DFT results

Li₂MgSiSe₄ [I-4] (start: r²SCAN) was studied in GW (G0W0@r²SCAN), where its calculated band gap equals 4.82 eV. Within r2SCAN, MnPdZn [I4mm] is found to have a calculated band gap of 0.00 eV. Sr₁₄(O₂)₁₅ [P-1] was studied in an optimally tuned hybrid with spin-orbit coupling, where its calculated band gap equals 2.95 eV. BaScSb [P4/nmm] was studied in r2SCAN, where its calculated band gap equals 0.00 eV.